PBE run on WGeSi (I4mm), (110) surface, 4.6 Å film finished: specific surface energy = 1.87 J/m2
PET-OMat-S (machine-learned potential) run on NiCu(110) surface (Pm-3m), 5.9 Å film finished: specific surface energy = 1.89 J/m2
PBE run on Y₂Sc₂Si₃(11-20) surface (P-6m2), 4.7 Å film (remark: doubtful: it includes the strain energy of another functional's geometry) finished: specific surface energy = 1.07 J/m2
PBE run on Cu₃Zn(110) surface (Pmmm), 8.4 Å film (remark: doubtful: it includes the strain energy of another functional's geometry) finished: specific surface energy = 1.47 J/m2
PBEsol run on BiFeO₃(11-20) surface (R3c), 5.5 Å film (remark: not the ground state) finished: specific surface energy = 0.70 J/m2
LDA run on CoCuAl₂(110) surface (P4/mmm), 8.2 Å film (remark: doubtful: it includes the strain energy of another functional's geometry) finished: specific surface energy = 2.09 J/m2
LAK run on ordered Sn₀.₅Ge₀.₅Te(010) surface (Cm), 4.3 Å film (remark: doubtful: it includes the strain energy of another functional's geometry) finished: specific surface energy = 0.06 J/m2
LDA run on WMoSi4 (C2/m), (100) surface, 11.7 Å film (remark: doubtful: it includes the strain energy of another functional's geometry) finished: specific surface energy = 2.75 J/m2
r2SCAN+rVV10 run on TiNi₂Al₃(10-10) surface (P-3m1), 9.7 Å film (remark: doubtful: it includes the strain energy of another functional's geometry) finished: specific surface energy = 1.66 J/m2
PET-MAD-S 1.6 (machine-learned potential) run on CdSnPBi(11-20) surface (R3m), 4.5 Å film finished: specific surface energy = 0.42 J/m2
PBE run on TiAs (P63/mmc), (11-20) surface, 3.7 Å film finished: specific surface energy = 0.91 J/m2
PBEsol run on B33 ZrNi (Cmcm), (010) surface, 4.9 Å film finished: specific surface energy = 1.72 J/m2
PBE run on LaO(110) surface (Fm-3m), 7.2 Å film (remark: doubtful: it includes the strain energy of another functional's geometry) finished: specific surface energy = 1.24 J/m2
PET-OMat-S (machine-learned potential) run on TiSe(10-10) surface (P6₃/mmc), 8.7 Å film finished: specific surface energy = 0.65 J/m2
PET-OMat-S (machine-learned potential) run on In₂GaAsSb₂(010) surface (Imm2), 20.2 Å film finished: specific surface energy = 0.36 J/m2
revPBE run on Rb₂PdC₂(11-20) surface (P-3m1), 8.0 Å film (remark: doubtful: it includes the strain energy of another functional's geometry) finished: specific surface energy = 0.27 J/m2